First-principles data

r2SCAN gives an isolated Hf solute atom in W5Si3 (I4/mcm) (remark: it replaces W) a ΔH_sol at saturation of 0.27 eV and a solute relaxation volume of 4.6 Å³ per solute atom.
r2SCAN gives an isolated P solute atom in YFe2Al10 (Cmcm) (remark: it replaces Al) a ΔH_sol at saturation of 1.67 eV and a solute relaxation volume of -4.8 Å³ per solute atom.
r²SCAN+rVV10 gives an isolated Cu solute atom in La3HfBi5 (P63/mcm) (remark: it replaces Hf) a ΔH_sol at saturation of 1.29 eV and a solute relaxation volume of -5.2 Å³ per solute atom.
r2SCAN gives an isolated Rh solute atom in TiN (remark: it replaces Ti) a ΔH_sol at saturation of 3.02 eV and a solute relaxation volume of 1.8 Å³ per solute atom.
r2SCAN gives an isolated Ir solute atom in TiV3N4 (Pm-3m) (remark: it replaces V) a ΔH_sol at saturation of 3.62 eV and a solute relaxation volume of 3.5 Å³ per solute atom.
r2SCAN predicts that a dilute Sc solute on Ti's site in Ti6C2O (P42/mnm) has a ΔH_sol at saturation of 1.06 eV and a solute relaxation volume of 4.7 Å³ per solute atom.
r2SCAN gives an isolated P solute atom in Pt5Se4 (P21/c) (remark: it replaces Se) a ΔH_sol at saturation of 0.27 eV and a solute relaxation volume of -4.3 Å³ per solute atom.
r2SCAN predicts that an isolated Ru solute atom in MoN (P63/mmc) (remark: it replaces Mo) has a ΔH_sol at saturation of 1.84 eV and a solute relaxation volume of -0.4 Å³ per solute atom.
r2SCAN gives an isolated Hf solute atom in L12 ScAl3 (Pm-3m) (remark: it replaces Sc) a ΔH_sol at saturation of -0.01 eV and a solute relaxation volume of -1.9 Å³ per solute atom.
r2SCAN predicts that an isolated W solute atom in eta2-CuAl (remark: it replaces Cu) has a ΔH_sol at saturation of 1.54 eV and a solute relaxation volume of 9.4 Å³ per solute atom.
r2SCAN gives a dilute As solute in Mg2Cu3Si (P63/mmc) (remark: it replaces Si) a ΔH_sol at saturation of 0.80 eV and a solute relaxation volume of 3.8 Å³ per solute atom.
r2SCAN predicts that an isolated Pt solute atom in delta-WN (P-6m2) (remark: it replaces W) has a ΔH_sol at saturation of 1.70 eV and a solute relaxation volume of 4.3 Å³ per solute atom.
r2SCAN predicts that an isolated Ru solute atom in Eu2Mn5Al12 (R-3m) (remark: it replaces Mn) has a ΔH_sol at saturation of 0.33 eV and a solute relaxation volume of 0.6 Å³ per solute atom.
r2SCAN predicts that an isolated Pt solute atom in Hf3Cu4Si2 (P-62m) (remark: it replaces Cu) has a ΔH_sol at saturation of 0.05 eV and a solute relaxation volume of 3.5 Å³ per solute atom.
r2SCAN gives an isolated Sb solute atom in eta-AuSn4 (Ccce) (remark: it replaces Sn) a ΔH_sol at saturation of 0.21 eV and a solute relaxation volume of 2.4 Å³ per solute atom.
r2SCAN predicts that an isolated Al solute atom in La2Ni2In (Pbam) (remark: it replaces In) has a ΔH_sol at saturation of 0.42 eV and a solute relaxation volume of -4.8 Å³ per solute atom.
r²SCAN+rVV10 gives a dilute Si solute in 1T-VSe2 (P-3m1) (remark: it replaces V) a ΔH_sol at saturation of 0.36 eV and a solute relaxation volume of 2.4 Å³ per solute atom.
r²SCAN+rVV10 gives an isolated Se solute atom in 1T-TiTe2 (remark: it replaces Te) a ΔH_sol at saturation of 0.07 eV and a solute relaxation volume of -2.6 Å³ per solute atom.
r2SCAN predicts that an isolated Ni solute atom in Mg2Pt (I4/mcm) (remark: it replaces Pt) has a ΔH_sol at saturation of 0.24 eV and a solute relaxation volume of -5.9 Å³ per solute atom.
r2SCAN predicts that an isolated As solute atom in stannite-type Cu2HgSnS4 (remark: it replaces S) has a ΔH_sol at saturation of 0.63 eV and a solute relaxation volume of 5.5 Å³ per solute atom.
r²SCAN+rVV10 predicts that an isolated Zr solute atom in Sb8Te9 (R-3m) (remark: it replaces Sb) has a ΔH_sol at saturation of 0.89 eV and a solute relaxation volume of 0.7 Å³ per solute atom.
r2SCAN predicts that a dilute S solute in hexagonal Mn3Sn (P63/mmc) (remark: it replaces Mn) has a ΔH_sol at saturation of 1.73 eV and a solute relaxation volume of 6.7 Å³ per solute atom.
r2SCAN predicts that an isolated Si solute atom in Ni4B3 (C2/c) (remark: it replaces B) has a ΔH_sol at saturation of 0.80 eV and a solute relaxation volume of 5.7 Å³ per solute atom.
r2SCAN gives an isolated Pt solute atom in Heusler Co2MnSi (Fm-3m) (remark: it replaces Co) a ΔH_sol at saturation of 0.38 eV, a solute relaxation volume of 8.3 Å³ per solute atom and an impurity moment μ_imp of 0.2 Bohr magnetons.